At the r2SCAN level, diffusion of the pair of substitutional Ni and a vacancy on Cu sites in bulk θ-CuAl2 (remark: not checked against measurements; a path might leave an antisite behind) shows an E_mig of 1.52 eV.